Task: estimate the SevenNet-l3i5 (machine-learned potential) result for CuHgAlSe$_3$ (Cm).
Answer: compression modulus 54 GPa

Q: What does BEEF-vdW give for CaAgAl$_4$Ge$_2$ (R$\bar{3}$m)?
A: The atomic volume is 21.0 Å³ per atom.

Task: estimate the MACE-MPA-0 (machine-learned potential) result for ZrNi$_2$Si$_5$ (I4/mmm).
Answer: atomic volume 13.6 Å³ per atom

Task: estimate the PBE+U result for Rb2Ag3CrO4 (Ibam).
Answer: net spin moment 0.20 Bohr magnetons per atom

Q: What does DFT (PBEsol) give for Y$_3$Ni$_2$MnAl$_3$ (P$\bar{6}$2m) ((0001) biaxial strain, ε = -0.75%)?
A: The atomic volume is 17.9 Å³ per atom.

Task: estimate the DFT (r2SCAN) result for Li$_2$CdGeS$_3$Se (Cm).
Answer: Debye characteristic temperature from elastic data 274.1 K

Q: What does r2SCAN+D3(BJ) give for NbMo$_3$Se$_6$Te$_2$ (P3m1) ((0001) biaxial strain, ε = -1.6%) (remark: doubtful: the average over energy may be far from the value at the Fermi level itself, and can even change the other way)?
A: The D(E) averaged from about 0.4 eV below to about 0.4 eV above E$_F$ is 0.283 states/eV per atom.

Q: What does PET-OMat-S (machine-learned potential) give for Co$_2$AgCu$_3$ (P4/mmm)?
A: The lowest zone-center optical phonon frequency (negative if imaginary) is 73.18 1/cm.

Task: estimate the DFT (r2SCAN) result for FeRh$_4$In$_5$ (P4/mmm) (fixed FeCo$_4$In$_5$ cell).
Answer: D(E) averaged from about 0.2 eV below to about 0.2 eV above E$_F$ 0.360 states/eV per atom and largest atomic spin magnetic moment 2.399 μB

Task: estimate the SevenNet-l3i5 (machine-learned potential) result for HgInSbSe (R3m) (on the lattice of CdInSbSe).
Answer: G$_{Hill}$ 12.77 GPa, Young's modulus (Voigt–Reuss–Hill average) 34.73 GPa, C$_{11}$ 59.85 GPa, C$_{12}$ 33.71 GPa, C$_{13}$ 29.25 GPa and C$_{33}$ 67.43 GPa

Task: estimate the DFT-LDA result for TaTi$_3$Bi$_2$P$_2$ (P3m1).
Answer: D(E) averaged from about 0.2 eV below to about 0.2 eV above E$_F$ 0.414 states/eV per atom, G$_{Hill}$ 75.97 GPa, Young's modulus (Voigt–Reuss–Hill average) 190.7 GPa, C$_{11}$ 206.4 GPa, C$_{12}$ 85.06 GPa and C$_{13}$ 96.86 GPa

Q: What does hybrid DFT (HSE06) give for Pt$_4$Ag$_3$Sn (I4/mmm) ((110) biaxial strain, ε = +1.2%) (remark: doubtful: the k-mesh, or the interpolation on it, may be too coarse)?
A: The D(E) averaged from about 0.2 eV below to about 0.2 eV above E$_F$ is 0.317 states/eV per atom.

Q: What does MACE-MPA-0 (machine-learned potential) give for SrAlO3 (Pm-3m)?
A: The atomic volume is 11.5 Å³ per atom.

Q: What does DFT (PBEsol) give for TiRh$_4$Zn$_2$Ge (P4/mmm) (ordered, space group P4/mmm, 67% unlike pairs)?
A: The calculated bandgap is 0.00 eV.

Q: What does DFT (PBEsol) give for Ca$_4$Ti$_3$O$_{10}$ (I4/mmm) (5 GPa)?
A: The hole effective mass (harmonic mean over directions) is 1.234 mₑ.

Task: estimate the rev-vdW-DF2 result for lithium metaarsenite (LiAsO$_2$) (P4/nmm).
Answer: effective mass of electrons 0.25 mₑ